DFT results

With r2SCAN meta-GGA, we obtain for the (001) face of CaMg₄Ag₂ [P4₂/mnm] (thickness t = 4.5 Å) a ⟨d_NN⟩ of 2.814 angstrom, a film thickness measured between the outermost atomic centers of 2.380 angstrom and a minimum distance between any two atoms of 2.754 angstrom. Calculations on the (100) face of LaAgZn₂ [Pnma] (thickness t = 10.5 Å) with r2SCAN meta-GGA yield a ⟨d_NN⟩ of 2.741 angstrom, a film thickness measured between the outermost atomic centers of 9.781 angstrom and a minimum distance between any two atoms of 2.586 angstrom. With r2SCAN meta-GGA, we obtain for the (110) face of Rh₄Cu [I4/m] (thickness t = 8.4 Å) a ⟨d_NN⟩ of 2.547 angstrom, a film thickness measured between the outermost atomic centers of 7.214 angstrom and a minimum distance between any two atoms of 2.520 angstrom. With r2SCAN meta-GGA, we obtain for the (100) surface of Sr3As2 [Immm] (11.4 Å film) a ⟨d_NN⟩ of 3.008 angstrom, a film thickness measured between the outermost atomic centers of 9.339 angstrom and a minimum distance between any two atoms of 2.879 angstrom. Calculations on the (110) face of MnFe₂Ni₂ [P4/mmm] (thickness t = 6.9 Å) with r2SCAN meta-GGA yield a ⟨d_NN⟩ of 2.439 angstrom, a film thickness measured between the outermost atomic centers of 6.229 angstrom and a minimum distance between any two atoms of 2.361 angstrom. With r2SCAN meta-GGA, we obtain for the (11-20) surface of RuIr [P-6m2] (4.1 Å film) a ⟨d_NN⟩ of 2.463 angstrom, a film thickness measured between the outermost atomic centers of 2.516 angstrom and a minimum distance between any two atoms of 2.426 angstrom. Calculations on a (110) slab of MgCu₂In (approximately 11 Å thick, with Zn on the outermost Cu sites) with DFT (PBEsol) yield a ⟨d_NN⟩ of 2.710 angstrom, a vertical distance between the top and bottom atoms of 9.597 angstrom and a minimum distance d_min from a substitution site to any atom in the rest of the slab of 2.708 angstrom. With r2SCAN meta-GGA, we obtain for the (10-10) surface of Zr3CoNi2Al3 [P-62m] (17.6 Å film) a ⟨d_NN⟩ of 2.533 angstrom, a film thickness measured between the outermost atomic centers of 16.21 angstrom and a minimum distance between any two atoms of 2.405 angstrom. With r2SCAN meta-GGA, we obtain for the (010) face of BaCu₂Al [Pmmn] (thickness t = 10.4 Å) a ⟨d_NN⟩ of 2.621 angstrom, a film thickness measured between the outermost atomic centers of 9.040 angstrom and a minimum distance between any two atoms of 2.415 angstrom. Calculations on the (111) face of ZrCd₃ [Pm3̄m] (thickness t = 10.0 Å) with r2SCAN meta-GGA yield a ⟨d_NN⟩ of 2.956 angstrom, a film thickness measured between the outermost atomic centers of 7.961 angstrom and a minimum distance between any two atoms of 2.948 angstrom. Calculations on the (101̄0) face of Mg₅Cu [P6̄2m] (thickness t = 18.4 Å) with r2SCAN meta-GGA yield a ⟨d_NN⟩ of 2.934 angstrom, a film thickness measured between the outermost atomic centers of 16.74 angstrom and a minimum distance between any two atoms of 2.886 angstrom. With r2SCAN+D3(BJ), we obtain for a nanosheet of ScOBr [Pmmn] (2-layer-thick film) a ⟨d_NN⟩ of 2.266 angstrom. Calculations on the (11-20) surface of SrNi2Ge [R-3m] (8.2 Å film) with r2SCAN meta-GGA yield a ⟨d_NN⟩ of 2.491 angstrom, a film thickness measured between the outermost atomic centers of 6.731 angstrom and a minimum distance between any two atoms of 2.321 angstrom. With r2SCAN meta-GGA, we obtain for the (112̄0) face of HgZn₄S₃Te₂ [R3m] (thickness t = 4.1 Å) a ⟨d_NN⟩ of 2.339 angstrom, a film thickness measured between the outermost atomic centers of 2.848 angstrom and a minimum distance between any two atoms of 2.247 angstrom. With r2SCAN meta-GGA, we obtain for the (100) face of HfTiB₄ [I4̄m2] (thickness t = 8.0 Å) a ⟨d_NN⟩ of 1.958 angstrom, a film thickness measured between the outermost atomic centers of 6.596 angstrom and a minimum distance between any two atoms of 1.708 angstrom. With r2SCAN meta-GGA, we obtain for the (110) face of TiPd [P4/mmm] (thickness t = 15.8 Å) a ⟨d_NN⟩ of 2.749 angstrom, a film thickness measured between the outermost atomic centers of 14.04 angstrom and a minimum distance between any two atoms of 2.695 angstrom.